When the reaction Ru(acac)(CO)2* → Ru(acac)(CO)* + CO* on Ru(10-15) (acac: acetylacetonate) is calculated with optB88-vdW//rev-vdW-DF2 (remark: this method puts whole depositions too far uphill), the energy of reaction with all species adsorbed separately is -0.44 eV.